Computed values

At the ωB97M-V/SMD//B3LYP-D4 level, the second transition state in the aqueous cleavage of the Zr-O bond of Zr(OH)3-OZr(OH)3 (a cluster model of ZrO2) by HF2⁻ (no further explicit waters, etchant at 1 mol/L, a path on which the metal first binds the new group; at this point: Zr-F forms) shows a Zr-O Wiberg bond order (bond to the leaving group) of 0.98, an intrinsic atomic orbital charge on the central Zr of 1.84 e, an intrinsic atomic orbital charge on the leaving O of -0.85 e and a Zr-F Wiberg bond order (forming bond) of 0.05.
According to ωB97M-V/SMD//B3LYP-D4, the first TS of the aqueous Zr(OH)3-OZr(OH)3 + HF reaction (Zr-O bond breaking, cluster model of ZrO2) (2 further explicit waters, etchant at 1 mol/L, a path on which the metal first binds the new group; at this point: Zr-F forms) has a Zr-O Wiberg bond order (bond to the leaving group) of 0.93, an intrinsic atomic orbital charge on the central Zr of 1.82 e, an intrinsic atomic orbital charge on the leaving O of -0.82 e and a Zr-F Wiberg bond order (forming bond) of 0.05.